InAu<sub>2</sub>SnBi (C2/m) / PBEsol / formation energy from the elements: -0.13 eV atom⁻¹